{"formula": "NiCu2", "sg": "I4/mmm, No. 139", "case": "uniaxial strain ε = -0.8% along [110]", "xc": "MEAM (force field)", "remark": "without LO-TO splitting", "highest zone-center phonon [cm⁻¹]": 242}
{"formula": "SrNiF6", "sg": "R-3", "case": "on the lattice of CaNiF6", "xc": "PBEsol", "theoretical smallest direct gap [eV]": 1.572}
{"formula": "TiIrZnAl", "sg": "F-43m, No. 216", "case": "-3% [111] uniaxial strain, lateral dimensions fixed", "xc": "PBEsol", "theoretical band gap [eV]": 0.30}
{"formula": "tellurium dioxide", "sg": "P42/mbc, No. 135", "xc": "MACE-MPA-0+D3(BJ) (machine-learned potential)", "highest zone-centre vibration of the computed cell [cm⁻¹]": 777.0}
{"formula": "Rb2ThSnS4", "sg": "P2/m, No. 10", "xc": "HSE06", "formation energy [eV per atom]": -1.48}
{"formula": "In3AlAs2SbP", "sg": "Cm", "xc": "HSE06", "density [g/cm³]": 5.037, "mean distance to the nearest neighbour [Å]": 2.533, "lattice constant a [Å]": 8.577, "lattice constant b [Å]": 8.560, "lattice constant c [Å]": 6.053, "β of the conventional cell [°]": 90.39}
{"formula": "W2Te3Se", "sg": "Cm, No. 8", "xc": "optB88-vdW", "remark": "doubtful: it includes the strain energy of another functional's geometry", "energy of mixing from WSe2 and WTe2 in the P63/mmc structure [meV/atom]": 17.37}
{"formula": "MgLaNO", "sg": "Pmc21", "xc": "vdW-DF3-opt2", "remark": "doubtful", "hole mass (harmonic mean over directions) [m_e]": 1.005}
{"formula": "Zn2GaAl", "sg": "C2/m, No. 12", "case": "at p = 4 GPa", "xc": "HISS", "volume [Å³ per atom]": 15.2}
{"formula": "3R-niobium diselenide", "case": "under biaxial strain of -0.5% in the (0001) plane", "xc": "BEEF-vdW", "density of states within about 0.2 eV of the Fermi level [states/eV per atom]": 0.951, "mean Fermi velocity [10⁵ m/s]": 2.198, "energy relative to the unstrained cell [meV/atom]": 0.731, "mean in-plane stress, positive in tension [GPa]": -0.866}
{"formula": "Ba4PBiO", "sg": "I4mm", "xc": "PBEsol", "elastic Debye temperature [K]": 181.1}
{"formula": "Mg5ZnO6", "sg": "P-3m1", "case": "at 20 GPa", "xc": "PET-MAD-S 1.6+D3(BJ) (machine-learned potential)", "mean lattice thermal conductivity at 300 K [W/(m K)]": 37.64, "lattice thermal conductivity across the c axis at 300 K [W/(m K)]": 43.92, "lattice thermal conductivity along the c axis at 300 K [W/(m K)]": 25.10, "mean lattice thermal conductivity at 300 K with a single isotope of each element [W/(m K)]": 42.54}